First-principles data

r²SCAN predicts that HfTiC₂ (P4/mmm, no. 123) (remark: doubtful: it includes the strain energy of another functional's geometry) has an alloy formation enthalpy from the Fm-3m parent compounds TiC and HfC of 62.35 meV per atom.